Formula & Symmetry & System & Functional & Surface energy σ [J m⁻²] \\
\hline
CuGaHf4 & P4/mcc, no. 124 & (1 0 1) face, 8.1 Å film & DFT-PBEsol & 1.9 \\